First-principles data

- monoclinic HfO2 [P21/c], Mg on Hf's site next to Y on Hf's site, in its lowest form at each charge: HSE06 (remark: the pair may not be bound; its two charges lie on unlike sites or axes; not checked against measurements) (-1/-3) charge transition level above the VBM at -1.5% hydrostatic volume change 1.655 eV, (-1/-3) charge transition level above the VBM at +1.5% hydrostatic volume change 1.583 eV, Fermi level above EV at which the stable charge state changes between -1 and -3, with -2% biaxial strain in the (001) plane 1.731 eV, Fermi level above EV at which the stable charge state changes between -1 and -3, with +2% biaxial strain in the (001) plane 1.574 eV, Fermi level above EV at which the stable charge state changes between -1 and -3, at -1% strain under uniaxial stress along [100] 1.640 eV, Fermi level above EV at which the stable charge state changes between -1 and -3, at +1% strain under uniaxial stress along [100] 1.599 eV
- 4H-silicon carbide, N_{i}–As_{Si} complex, lowest formation energy configuration for each q: HSE06 (remark: its two charges lie on unlike sites or axes; not checked against measurements) (+1/0) charge transition level above the VBM at -1.5% hydrostatic volume change 1.547 eV, (+1/0) charge transition level above the VBM at +1.5% hydrostatic volume change 1.599 eV, Fermi level above EV at which the stable charge state changes between +1 and 0, with -2% biaxial strain in the (001) plane 1.605 eV, Fermi level above EV at which the stable charge state changes between +1 and 0, with +2% biaxial strain in the (001) plane 1.333 eV, ε(+1/0) − E_VBM for the lowest-energy orientation under [100] uniaxial stress at -1% strain 1.517 eV, ε(+1/0) − E_VBM for the lowest-energy orientation under [100] uniaxial stress at +1% strain 1.498 eV
- wurtzite GaN [P63mc], Mn on Ga's site next to interstitial N, in its lowest form at each charge: HSE06 (remark: not checked against measurements) (0/-1) charge transition level above the VBM at -1.5% hydrostatic volume change 2.368 eV, (0/-1) charge transition level above the VBM at +1.5% hydrostatic volume change 2.387 eV, Fermi level above EV at which the stable charge state changes between 0 and -1, with -2% biaxial strain in the (001) plane 2.276 eV, Fermi level above EV at which the stable charge state changes between 0 and -1, with +2% biaxial strain in the (001) plane 2.366 eV, ε(0/-1) − E_VBM for the lowest-energy orientation under [100] uniaxial stress at -1% strain 2.385 eV, ε(0/-1) − E_VBM for the lowest-energy orientation under [100] uniaxial stress at +1% strain 2.374 eV